{"formula": "HfO2", "sg": "Pmn21", "case": "+3.38% shear strain between [100] and [010]", "xc": "HSE06", "electron effective mass m* [m_e]": 1.02}
{"formula": "Sc2BiSbSe6", "sg": "Cm", "case": "+1.5% shear strain between [001] and [010]", "xc": "r²SCAN+D3(BJ)", "electron effective mass m* [m_e]": 0.63}
{"formula": "chalcopyrite MgGeAs2", "xc": "r2SCAN", "electron effective mass m* [m_e]": 0.10}
{"formula": "alpha-KrF2", "sg": "#139", "case": "at a pressure of 1 GPa", "xc": "vdW-DF2", "electron effective mass m* [m_e]": 1.08}